With MACE-MPA-0 (machine-learned potential), we obtain for tetragonal Y$_{2}$ReO$_{5}$ (yttrium rhenium oxide) (space group P4/n, no. 85) a volume of 13 Å³ per atom. With rSCAN, we obtain for TiTa (space group Cmmm) (+1% biaxial strain in the (001) plane) a volume of 18 Å³ per atom. Calculations on AgInSeS (space group I212121) with PET-OMat-S+D3(BJ) (machine-learned potential) yield a formation energy per atom of -0.4 eV/atom. With LDA, we obtain for tetragonal CoNi$_{2}$Ge$_{6}$ (cobalt nickel germanide) (space group I4/mmm, no. 139) ((001)-plane biaxial strain: +1%) a volume of 15 Å³ per atom. Calculations on trigonal Cd$_{2}$HgZnS$_{4}$ (cadmium mercury zinc sulfide) (space group P3m1, no. 156) (uniaxial strain ∥ [11$\bar{2}$0]: -2%) with HSE06@PBE yield a calculated VBM–CBM gap of 1.6 eV. With GW (G₀W₀@PBEsol), we obtain for hexagonal ordered InSe$_{0.5}$S$_{0.5}$ (space group P$\bar{6}$m2, no. 187) a calculated VBM–CBM gap of 1.0 eV. When ZrO2 (P42/nmc) is measured, the static permittivity is 26 (tetragonal, ceramic, 298 K, at 100 kHz). With r²SCAN, we obtain for ZrO2 (space group P42/nmc) (remark: doubtful: two programs disagree under PBEsol) a total (electronic + ionic) dielectric constant of 56. With LDA, we obtain for GeSi5N8 (space group I-4) a formation energy per atom of -1.2 eV/atom.